First-principles data

- La₃TcO₇ (space group Cmcm): r2SCAN largest spin magnetic moment in an atom-centered sphere 1.03 μ_B, average spin splitting in the highest 1 eV of occupied states 0.006 eV, average spin splitting in the lowest 1 eV of unoccupied states 0.002 eV, relative energy of the lowest-lying non-altermagnetic spin structure (lowest altermagnet taken as zero) 0.4 meV per magnetic atom
- FrVMo₂O₈ (space group P3̄m1): r2SCAN+U largest spin magnetic moment in an atom-centered sphere 1.47 μ_B
- CuSe₆F₂ (space group P1̄): r2SCAN+rVV10 largest spin magnetic moment in an atom-centered sphere 0.54 μ_B
- SrFeF5 (space group Cm): r2SCAN+U largest spin magnetic moment in an atom-centered sphere 4.02 μ_B
- C20H12MnN2O4 (space group C2/c): r2SCAN+rVV10 largest spin magnetic moment in an atom-centered sphere 4.12 μ_B
- CaFe₂AsN (space group Cmcm): r2SCAN largest spin magnetic moment in an atom-centered sphere 2.48 μ_B, relative energy of the lowest-lying non-altermagnetic spin structure (lowest altermagnet taken as zero) -225 meV per magnetic atom
- CuOsF₆ (space group P1̄): r2SCAN+U largest spin magnetic moment in an atom-centered sphere 1.05 μ_B
- Ca2MnAu4Ga3 (space group P-4m2): r2SCAN largest spin magnetic moment in an atom-centered sphere 4.17 μ_B
- Mg₂CoIr₅B₂ (space group P4/mbm): r2SCAN largest spin magnetic moment in an atom-centered sphere 2.30 μ_B, relative energy of the lowest-lying non-altermagnetic spin structure (lowest altermagnet taken as zero) -66 meV per magnetic atom
- Fe₂IrPt (space group Cmmm): r2SCAN largest spin magnetic moment in an atom-centered sphere 3.30 μ_B, relative energy of the lowest-lying non-altermagnetic spin structure (lowest altermagnet taken as zero) -264 meV per magnetic atom [observed: FePt0.5Ir0.5 (alloy): ordered moment = 3 μB (powder, for Fe, neutron diffraction)]
- W₂MnB₂ (space group P4/mbm): r2SCAN largest spin magnetic moment in an atom-centered sphere 2.43 μ_B, average spin splitting in the highest 1 eV of occupied states 0.052 eV, average spin splitting in the lowest 1 eV of unoccupied states 0.061 eV, maximum current spin polarization 0.0 %, relative energy of the lowest-lying non-altermagnetic spin structure (lowest altermagnet taken as zero) 5.0 meV per magnetic atom
- Cr₂MnRuN (space group Amm2): r2SCAN largest spin magnetic moment in an atom-centered sphere 2.94 μ_B
- ScZrV₂O₆ (space group P1): r2SCAN+U largest spin magnetic moment in an atom-centered sphere 2.07 μ_B
- CrPd₆Al (space group Cmmm): r2SCAN largest spin magnetic moment in an atom-centered sphere 3.25 μ_B
- Cs₂Y₂NpSe₆ (space group C2/m): r2SCAN+rVV10 largest spin magnetic moment in an atom-centered sphere 3.05 μ_B
- Ce₃Cu₄Ge₄ (space group Immm): r2SCAN largest spin magnetic moment in an atom-centered sphere 0.83 μ_B
- PbMoF₅ (space group C2/c): r2SCAN+U largest spin magnetic moment in an atom-centered sphere 1.72 μ_B, average spin splitting in the highest 1 eV of occupied states 0.006 eV, average spin splitting in the lowest 1 eV of unoccupied states 0.050 eV, relative energy of the lowest-lying non-altermagnetic spin structure (lowest altermagnet taken as zero) -0.2 meV per magnetic atom
- Ca2GaRuO6 (space group P21/c): r2SCAN largest spin magnetic moment in an atom-centered sphere 1.55 μ_B, relative energy of the lowest-lying non-altermagnetic spin structure (lowest altermagnet taken as zero) -0.7 meV per magnetic atom
- CsBa₂NpO₅ (space group Immm): r2SCAN+U largest spin magnetic moment in an atom-centered sphere 1.85 μ_B
- W₃Mn (space group Pm3̄n): r2SCAN largest spin magnetic moment in an atom-centered sphere 2.86 μ_B, relative energy of the lowest-lying non-altermagnetic spin structure (lowest altermagnet taken as zero) -53 meV per magnetic atom
- Mn₂Pt₃Zn (space group P4/mmm): r2SCAN largest spin magnetic moment in an atom-centered sphere 4.02 μ_B
- Ti₁₂Ga₃Sn (space group Pmmm): r2SCAN largest spin magnetic moment in an atom-centered sphere 0.69 μ_B
- Fe₂NiAuN (space group P4/mmm): r2SCAN largest spin magnetic moment in an atom-centered sphere 2.72 μ_B, relative energy of the lowest-lying non-altermagnetic spin structure (lowest altermagnet taken as zero) -100 meV per magnetic atom
- Rb₂NiRhF₆ (space group I4/mmm): r2SCAN+U largest spin magnetic moment in an atom-centered sphere 1.71 μ_B
- Mn₂ZrTe₄ (space group C2/m): r2SCAN+rVV10 largest spin magnetic moment in an atom-centered sphere 4.27 μ_B
- CuMnPdO4 (space group Imma): r2SCAN+U largest spin magnetic moment in an atom-centered sphere 3.43 μ_B, average spin splitting in the highest 1 eV of occupied states 0.032 eV, average spin splitting in the lowest 1 eV of unoccupied states 0.038 eV, relative energy of the lowest-lying non-altermagnetic spin structure (lowest altermagnet taken as zero) 1.4 meV per magnetic atom
- Na₂Fe(CO₃)(SO₄) (space group P2₁/m): r2SCAN+U largest spin magnetic moment in an atom-centered sphere 3.41 μ_B
- LaSc₂Mg (space group Immm): r2SCAN largest spin magnetic moment in an atom-centered sphere 0.30 μ_B
- VRh₂Pd (space group P4/mmm): r2SCAN largest spin magnetic moment in an atom-centered sphere 0.88 μ_B
- Sr₂MgRhO₆ (space group I4/m): r2SCAN largest spin magnetic moment in an atom-centered sphere 1.21 μ_B, relative energy of the lowest-lying non-altermagnetic spin structure (lowest altermagnet taken as zero) -2.2 meV per magnetic atom
- MnPtCu₂ (space group I4̄m2): r2SCAN largest spin magnetic moment in an atom-centered sphere 3.94 μ_B
- YMg2Co (space group P-1): r2SCAN largest spin magnetic moment in an atom-centered sphere 1.29 μ_B